DFT results

With r2SCAN+U, we obtain for rhombohedral Ni3TeO6 (space group No. 146) (calculated at 600 K) a median free path ℓ of the phonons that carry heat of 25 nm, a κ-weighted median phonon speed of 3.5 km/s and a median τ of heat-carrying phonons of 6.5 ps. With r2SCAN, we obtain for TaV2 Laves phase (space group No. 227) (calculated at 300 K) a median free path ℓ of the phonons that carry heat of 74 nm, a κ-weighted median phonon speed of 2.4 km/s and a median τ of heat-carrying phonons of 28 ps.